First-principles data

Q: What does rev-vdW-DF2 give for splitting of Ru(CH2CHCH2)2* into co-products Ru(CH2CHCH2)* and CH2CHCH2* on the (0001) face of ruthenium (remark: the barrier may be far too high, as the path may not begin at the reactant's lowest pose)?
A: The transition-state Ru–C bond length for the bond being broken is 2.59 angstrom, the ν_imag of the transition state (magnitude, slab frozen) is 53 cm⁻¹, the Q_ads^TS (Bader, net) is -0.36 e and the zero-point energy contribution to the forward activation barrier is 0.00 eV.